Simulation summary

Within r2SCAN+rVV10, Ge2BrCl3 (C2/m) is found to have a ΔEf of -0.8 eV atom⁻¹.
Within r2SCAN+rVV10, C7H5Br2O2Re (P21/m) is found to have a mean Bader charge on rhenium atoms of 1.40 e, a mean Bader charge on hydrogen atoms of 0.15 e, a mean Bader charge on carbon atoms of 0.17 e, a mean Bader charge on oxygen atoms of -1.19 e and a mean Bader charge on bromine atoms of -0.47 e.
Sr4Pt2Ga3 (C2/m) was studied in r²SCAN, where its shear modulus of elasticity equals 20.2 GPa, its tensile modulus equals 52.0 GPa, its Poisson's ratio equals 0.29, its density ρ equals 6.47 g cm⁻³, its bulk modulus (K) equals 40.2 GPa and its universal anisotropy index A^U equals 0.67.
NaGdCoWO6 (P21) was studied in r2SCAN+U, where its B/G equals 2.23, its speed of sound (longitudinal) equals 5.56 km/s, its speed of sound (transverse waves) equals 2.94 km/s, its average acoustic velocity equals 3.29 km/s, its Debye temperature θD equals 432 K and its minimum lattice thermal conductivity equals 1.2 W m⁻¹ K⁻¹.
Within r2SCAN+rVV10, Ni2PdSe6 (C2/m) is found to have a ⟨V_Bader⟩(Ni) of 10.6 Å³, a ⟨V_Bader⟩(Pd) of 15.6 Å³ and a ⟨V_Bader⟩(Se) of 21.9 Å³.
Within r²SCAN, LaNi2B2 (C2/c) is found to have a B0 of 153 GPa.
Ba2LaGaTe5 (Cmc21) was studied in r2SCAN+rVV10, where its occupation n_5p per Ba atom equals 6.0, its barycentre of the filled part of the Ba 5p band referenced to the valence band edge Ev equals -12.88 eV, its occupation n_5d per La atom equals 1.9, its occupation n_4f per La atom equals 0.2, its barycentre of the filled part of the La 4f band referenced to the valence band edge Ev equals -0.95 eV and its occupation n_4s per Ga atom equals 1.2.
Li5US5 (C2/m) was studied in r²SCAN, where its volume per atom equals 20 Å³ per atom.
Sr2LaMoO6 (C2/m) was studied in r2SCAN+U shifted to the HSE06 gap, where its zero-frequency electronic refractive index equals 2.15, its optical permittivity ε_opt equals 4.60, its refractive index n (λ = 589 nm) equals 2.24, its long-wavelength Δn equals 0.089, its birefringence (λ = 589 nm) equals 0.107 and its absorption threshold for vertical transitions at α = 1 μm⁻¹ equals 3.23 eV.
CaPd4Al3 (R-3m) was studied in r²SCAN, where its Ca 3d PDOS at EF (states/eV/Ca atom) equals 0.41, its Pd 4d PDOS at EF (states/eV/Pd atom) equals 0.19 and its Al 3p PDOS at EF (states/eV/Al atom) equals 0.36.
Sr6Sb2ON (Fm-3m) was studied in r2SCAN+rVV10, where its shear modulus of elasticity equals 37.1 GPa, its tensile modulus equals 90.1 GPa, its Poisson's ratio equals 0.21, its density ρ equals 4.96 g cm⁻³, its bulk modulus (K) equals 52.5 GPa and its universal anisotropy index A^U equals 0.02.
CsScNpSe5 (Cmcm) was studied in r2SCAN+rVV10, where its computed band gap equals 0.2 eV.
Ag5NpBr12 (P-1) was studied in r2SCAN+rVV10, where its volume per atom equals 28 Å³ per atom.
Ca3Ag7Ga4 (C2/m) was studied in r²SCAN, where its volume per atom equals 20 Å³ per atom.
Within r²SCAN, BaLa2Ag2In2 (R-3m) is found to have a plasma energy ħω_p of 2.19 eV, an rms Fermi velocity ⟨v_F²⟩^(1/2) of 2.88 ×10⁵ m/s, a λ × ρ0 of 32.2 ×10⁻¹⁶ Ω m², a smallest principal plasma frequency of 1.99 eV, a largest principal plasma frequency of 2.28 eV and a resistivity–mean free path product along the best axis of 30.0 ×10⁻¹⁶ Ω m².
Within r2SCAN+rVV10, C16H12ClNO2S (Cc) is found to have a mean Bader charge on carbon atoms of 0.15 e, a mean Bader charge on hydrogen atoms of 0.11 e, a mean Bader charge on oxygen atoms of -1.17 e, a mean Bader charge on nitrogen atoms of -1.29 e, a mean Bader charge on sulfur atoms of 0.20 e and a mean Bader charge on chlorine atoms of -0.23 e.
K2Zn2MnTe4 (C2/m) was studied in r2SCAN+rVV10, where its electric field gradient Vzz at K equals -0.34 ×10²¹ V/m², its EFG asymmetry parameter η at the K site equals 0.21, its magnitude of e²qQ/h at the K site equals 0.503 MHz, its frequency of the uppermost K NQR line equals 0.253 MHz, its electric field gradient Vzz at Zn equals -2.72 ×10²¹ V/m² and its EFG asymmetry parameter η at the Zn site equals 0.29.
La2Mg4CoPd (Amm2) was studied in r²SCAN, where its B0 equals 50 GPa.
Sc2MgCBi (P4/mmm) was studied in r²SCAN, where its volume per atom equals 19 Å³ per atom.
Within r²SCAN, Na2UO2(P2O7) (Pna21) is found to have an electric field gradient Vzz at U of 95.8 ×10²¹ V/m² and an EFG asymmetry parameter η at the U site of 0.25.
AcHgH2F8 (P-1) was studied in r²SCAN, where its convex hull distance ΔE_hull equals 89 meV/atom, its crystal binding energy relative to isolated atoms equals 3.74 eV atom⁻¹, its density ρ equals 6.32 g cm⁻³ and its formation energy E_f calculated with spin–orbit coupling (SOC) equals -2.433 eV atom⁻¹.
HfGa3 (I4/mmm) was studied in r²SCAN, where its ΔEf equals -0.4 eV atom⁻¹.
Sr6IrPd (C2/m) was studied in r2SCAN+rVV10, where its DOS at EF equals 0.54 per eV per atom.
Within r²SCAN, SrAu6Ga (R-3m) is found to have a closest Au–Ga contact distance of 2.55 Å and a closest Sr–Au contact distance of 3.28 Å.
Within r²SCAN, Y6Zn23P (Fm-3m) is found to have an ε2^inter(3 eV) of 20 and an ε2^inter(5 eV) of 6.2.
Ca2Cu(Te2O4F2)(TeO3)2 (P-1) was studied in r2SCAN+U, where its maximum spin moment within an atomic sphere equals 0.70 μB.
Within r²SCAN, RhF3 (R-3c) is found to have a B/G of 1.71, a speed of sound (longitudinal) of 4.62 km/s, a speed of sound (transverse waves) of 2.65 km/s, an average acoustic velocity of 2.94 km/s, a Debye temperature θD of 385 K and a minimum lattice thermal conductivity of 1.1 W m⁻¹ K⁻¹.
Within r2SCAN shifted to the HSE06 gap, Pb2Ge(SeO3)4 (P21/c) is found to have an absorption threshold for vertical transitions at α = 1 μm⁻¹ of 4.89 eV, a computed energy difference ΔE (absorption onset minus band gap) of 0.20 eV, an absorption threshold for vertical transitions at α = 10 μm⁻¹ of 5.18 eV, an α_dir(589 nm) of 0.00 per μm and an ideal solar cell efficiency for a 0.5 μm thick absorber with direct absorption only of 0.0 %.
Within r²SCAN, Li2Sc2USe6 (C2/m) is found to have a volume per atom of 24 Å³ per atom.
CrSbS (P213) was studied in r²SCAN, where its occupation n_3p per S atom equals 4.6 and its barycentre of the filled part of the S 3p band referenced to the valence band edge Ev equals -3.88 eV.
C15H16Cl4S2Sn (C2/c) was studied in r2SCAN+rVV10, where its mean Bader charge on tin atoms equals 1.97 e, its mean Bader charge on carbon atoms equals -0.05 e, its mean Bader charge on hydrogen atoms equals 0.07 e, its mean Bader charge on sulfur atoms equals 0.01 e and its mean Bader charge on chlorine atoms equals -0.61 e.
Within HSE, KNaCmTaO5 (P4/nmm) is found to have a computed band gap of 4.3 eV.